Computed values

| crystal | symmetry | system | method | smallest-magnitude principal value of the ¹³C hyperfine tensor [MHz] | principal ¹³C hyperfine coupling constant of intermediate magnitude [MHz] | largest-magnitude principal value of the ¹³C hyperfine tensor [MHz] | core spin-polarisation contribution to the ¹³C Fermi contact term [MHz] |
|---|---|---|---|---|---|---|---|
| 4H-SiC | - | pair made of the Si vacancy and a P-for-Si substitution, 4H polytype, charge -1, spin 1, on the hexagonal site of Si and the quasi-cubic site of Si, about Cs symmetry, nucleus: C with 3 Si at 1.82 Å, 3.32 Å from the atom with the most spin | HSE06 | 42.8 | 43.3 | 100 | -21.5 |
| C | #227 | O substitutional, charge -1, spin 1/2, about Cs symmetry, nucleus: C with 3 C at 1.46 to 1.48 Å, 2.94 Å from the atom with the most spin | HSE06 | 51.1 | 51.2 | 120 | -26.2 |